YPt2Al2 (I4/mmm) / r2SCAN / nearest neighbours (Pt–Al): 2.51 Å / nearest neighbours (Y–Pt): 3.15 Å
VWSn (I4/mmm) / r2SCAN / nearest neighbours (V–W): 2.65 Å / nearest neighbours (V–Sn): 2.82 Å
Rb2PtI4Br2 (I4/mmm) / r2SCAN+rVV10 / nearest neighbours (Pt–Br): 2.49 Å / nearest neighbours (Pt–I): 2.68 Å / nearest neighbours (Rb–I): 3.85 Å
Ta2VW3 (P4/mmm) / r2SCAN / nearest neighbours (V–W): 2.70 Å / nearest neighbours (Ta–W): 2.77 Å